Computed values

RPBE on r2SCAN+rVV10 geometries run on a shorted capacitor of polar (Pca21) Hf0.5Zr0.5O2 (001) between Si-ended CoSi2(001) electrodes, 8 cation planes thick, ordered alloy, fluorite-type CoSi2 strained to fit the film, abrupt single-domain model, polarization counted from cubic fluorite, with 1/2 N added for each outermost cation at its top interface, polarized toward the top interface (remark: not checked against measurements; the electrode is strained by up to 5.1%) finished: Ez in the film (+z along the out-of-plane polarization) = -2.4 MV/cm
PBEsol on r2SCAN+rVV10 geometries run on (0001)-oriented wurtzite-type Al₀.₈₆Sc₀.₁₄N between N-terminated WN(0001) electrodes at zero bias, 8 cation layers thick, ordered alloy with zigzag minority-cation chains, NiAs-type WN strained to match the film, abrupt interfaces, single domain (remark: not checked against measurements; an electrode reconstructed) finished: Ez in the film (+z along the out-of-plane polarization) = 1.6 MV/cm
RPBE on r2SCAN+rVV10 geometries run on a shorted capacitor of polar (Pca21) ZrO2 (111) between Ru(0001) electrodes, 6 cation planes thick, hcp Ru strained to fit the film, abrupt single-domain model, polarization counted from cubic fluorite, with 1/2 F added for each outermost cation at its top interface, polarized away from the top interface (remark: not checked against measurements) finished: Ez in the film (+z along the out-of-plane polarization) = 1.4 MV/cm
PBEsol on r2SCAN+rVV10 geometries run on shorted FeCAP made of (001)-oriented Pca21 Hf₀.₅Zr₀.₅O₂ and (111)-oriented, nitrogen-terminated TiN electrodes, abrupt monodomain MFM stack, ordered alloy of 8 cation layers, rs-TiN strained to the ferroelectric's lattice, P with respect to cubic fluorite (remark: not checked against measurements; an electrode reconstructed) finished: Ez in the film (+z along the out-of-plane polarization) = 8.3 MV/cm
r2SCAN+rVV10 run on a shorted capacitor of tetragonal (P4mm) PbTiO3 (001) between Ir(001) electrodes, 16 cation planes thick, ending in TiO2 below and PbO above, fcc Ir strained to fit the film, abrupt single-domain model, polarized toward the top interface (remark: not checked against measurements) finished: Ez in the film (+z along the out-of-plane polarization) = 0.8 MV/cm
LDA on r2SCAN+rVV10 geometries run on a shorted capacitor of tetragonal (P4mm) PbZr0.5Ti0.5O3 (001) between Ni-ended NiAl(001) electrodes, 17 cation planes thick, ending in PbO, ordered alloy, CsCl-type NiAl strained to fit the film, abrupt single-domain model (remark: not checked against measurements) finished: Ez in the film (+z along the out-of-plane polarization) = -2.1 MV/cm
r2SCAN+rVV10 run on a shorted capacitor of wurtzite Al0.86B0.14N (0001) between Ru(0001) electrodes, 8 cation planes thick, ordered alloy with zigzag chains of the rarer cation, hcp Ru strained to fit the film, single domain (remark: not checked against measurements; an interface reacted) finished: Ez in the film (+z along the out-of-plane polarization) = 3.8 MV/cm
PBEsol on r2SCAN+rVV10 geometries run on wurtzite Al₀.₆₇Sc₀.₃₃N(0001) capacitor with Ru(0001) electrodes under short-circuit boundary conditions, 8 cation planes thick, ordered alloy with zigzag chains of the rarer cation, hcp Ru strained to fit the film, abrupt single-domain model, with 2/3 N added for each outermost cation at its top interface, polarized away from the top interface (remark: not checked against measurements) finished: Ez in the film (+z along the out-of-plane polarization) = -4.1 MV/cm
PBEsol on r2SCAN+rVV10 geometries run on shorted PbZr₀.₅Ti₀.₅O₃-based FeCAP (P4mm phase, (001) orientation) with Ag(001) electrodes, 16 cation planes thick, ending in (Zr,Ti)O2 below and PbO above, ordered alloy, fcc Ag strained to fit the film, single domain, polarized away from the top interface (remark: not checked against measurements; an interface reacted; a band edge may be pinned at the Fermi level) finished: Ez in the film (+z along the out-of-plane polarization) = -3.9 MV/cm
TASK on r2SCAN+rVV10 geometries run on short-circuited Mo(110)/ZrO₂(001)/Mo(110) capacitor with a polar Pca2_1 film, 8 cation planes thick, bcc Mo strained to fit the film, abrupt single-domain model, polarization counted from cubic fluorite, with 1/2 O added and 1/2 H added for each outermost cation at its top interface, polarized away from the top interface (remark: not checked against measurements) finished: Ez in the film (+z along the out-of-plane polarization) = 0.6 MV/cm
RPBE on r2SCAN+rVV10 geometries run on ferroelectric orthorhombic (Pca2_1) Hf₀.₅Zr₀.₅O₂(001) sandwiched between RuAl(110) electrodes under short-circuit conditions, 8 cation planes thick, ordered alloy, CsCl-type RuAl strained to fit the film, abrupt single-domain model, polarization counted from cubic fluorite, with 1/2 O added and 1/2 H added for each outermost cation at its top interface, polarized away from the top interface (remark: not checked against measurements) finished: Ez in the film (+z along the out-of-plane polarization) = 0.6 MV/cm
LDA on r2SCAN+rVV10 geometries run on a shorted capacitor of wurtzite AlN (0001) between Ru(0001) electrodes, 8 cation planes thick, hcp Ru strained to fit the film, abrupt single-domain model, with 1/3 N added for each outermost cation at its top interface, polarized away from the top interface (remark: not checked against measurements) finished: Ez in the film (+z along the out-of-plane polarization) = 3.7 MV/cm
TASK on r2SCAN+rVV10 geometries run on shorted FeCAP made of (001)-oriented Pca21 Hf₀.₅Zr₀.₅O₂ and (100)-oriented, oxygen-terminated IrO₂ electrodes, 8 cation planes thick, ordered alloy, rutile IrO2 strained to fit the film, abrupt single-domain model, polarization counted from cubic fluorite, with 1/2 O added and 1/2 H added for each outermost cation at its top interface, polarized toward the top interface (remark: not checked against measurements; sensitive to spin) finished: Ez in the film (+z along the out-of-plane polarization) = 0.9 MV/cm
RPBE on r2SCAN+rVV10 geometries run on short-circuited Ru(0001)/HfO₂(111)/Ru(0001) capacitor with a polar Pca2_1 film, 6 cation planes thick, hcp Ru strained to fit the film, abrupt single-domain model, polarization counted from cubic fluorite, with 1 O added for each outermost cation at its top interface, polarized toward the top interface (remark: not checked against measurements) finished: Ez in the film (+z along the out-of-plane polarization) = 5.5 MV/cm
PBEsol on r2SCAN+rVV10 geometries run on shorted BaTiO₃-based FeCAP (P4mm phase, (001) orientation) with Al(001) electrodes, 16 cation planes thick, ending in TiO2 below and BaO above, fcc Al strained to fit the film, started as one domain, polarized toward the top interface, polarity named as it started (remark: not checked against measurements; the film split into two opposed domains, so its polarization and field are only means; an electrode reconstructed; carriers spilled into the film in r2SCAN+rVV10, so barriers and fields reflect a pinned band edge, not the interface; rough, as the potential in the film isn't linear) finished: Ez in the film (+z along the out-of-plane polarization) = -1.3 MV/cm
RPBE on r2SCAN+rVV10 geometries run on short-circuited capacitor of (100)-oriented tetragonal Hf₀.₅Zr₀.₅O₂ (space group P42/nmc) with (110)-oriented platinum electrodes, 8 cation planes thick, ordered alloy, clamped to the polar phase's lattice, pseudocubic indices, fourfold axis in the plane along the polar phase's long axis, fcc Pt strained to fit the film, abrupt single-domain model (remark: not checked against measurements; the electrode is strained by up to 5.7%; an electrode reconstructed) finished: abs(Ez) in the film = 0.2 MV/cm
PBEsol on r2SCAN+rVV10 geometries run on short-circuited Re(0001)/HfO₂(001)/Re(0001) capacitor with a polar Pca2_1 film, abrupt-interface single-domain slab with 8 cation planes, film lattice imposed in plane on hcp Re, zero of polarization at cubic fluorite (remark: not checked against measurements; the electrode is strained by up to 5.3%) finished: Ez in the film (+z along the out-of-plane polarization) = 7.2 MV/cm
LDA on r2SCAN+rVV10 geometries run on O-terminated IrO₂(100) / HfO₂ (001) (monoclinic, space group P21/c) / O-terminated IrO₂(100) capacitor with shorted electrodes, 8 cation planes thick, clamped to the polar phase's lattice, twofold axis a along the polar phase's long axis, rutile IrO2 strained to fit the film, abrupt single-domain model (remark: not checked against measurements; the electrode is strained by up to 5.1%; an electrode reconstructed) finished: abs(Ez) in the film = 1.5 MV/cm
r2SCAN+rVV10 run on shorted FeCAP made of (001)-oriented Pca21 Hf₀.₅Zr₀.₅O₂ and (0001)-oriented, nitrogen-terminated WN electrodes, tFE = 8 cation layers, ordered alloy, WN (NiAs type) strained to match the FE, single domain, abrupt electrode/FE interfaces, P = 0 for cubic fluorite (remark: not checked against measurements; the electrode is strained by up to 7.2%; the relaxation didn't fully converge; an electrode reconstructed) finished: Ez in the film (+z along the out-of-plane polarization) = 11.2 MV/cm
r2SCAN+rVV10 run on parallel-plate capacitor of wurtzite-type Al₀.₆₇Sc₀.₃₃N(0001) with both Ni(111) plates grounded, single-domain film of 8 cation layers, minority cations ordered in zigzag chains, sharp interfaces, fcc Ni electrodes strained to the film lattice (remark: not checked against measurements) finished: Ez in the film (+z along the out-of-plane polarization) = 0.4 MV/cm
RPBE on r2SCAN+rVV10 geometries run on short-circuited W(110)/ZrO₂(001)/W(110) capacitor with a polar Pca2_1 film, 8 cation planes thick, bcc W strained to fit the film, abrupt single-domain model, polarization counted from cubic fluorite, with 1/2 O added for each outermost cation at its top interface, polarized away from the top interface (remark: not checked against measurements) finished: Ez in the film (+z along the out-of-plane polarization) = 2.2 MV/cm